a-SiO2 with 4.1 surface OH sites per nm², band of the rock of CH3 bonded to Si (mixed with the antisymmetric Si-C stretch of CH3 bonded to Si; the 2nd highest in wavenumber of 3 such; 2 modes per cell) at the reacting site after the step O-H* + SiMe3Cl → O-SiMe3* + HCl, cell area 1.5 nm² by r2SCAN+rVV10 (remark: one small patch, and a learned potential made the glass; the product may have lower forms) -> share of the named motion in the band 65 %